According to HSE, BaSrTi2O6 in No. 25 (superlattice period 2 + 2) (remark: doubtful: differences from other cells or methods may come from unequal k-meshes, smearings or other settings) has a computed energy band gap of 3.43 eV. In the lab, Ba0.5Sr0.5TiO3 (alloy, Pm-3m) shows an optical gap of 3.2 eV (film, spin-coated at 8000 rpm on Si, annealed at 850 C, Tauc plot from reflectance).
According to TM, Ti2SeS in No. 187 (superlattice period 1 + 1) has a near-Fermi-level density of states (DOS, window half-width ≈ 0.4 eV) of 0.311 states/eV per atom.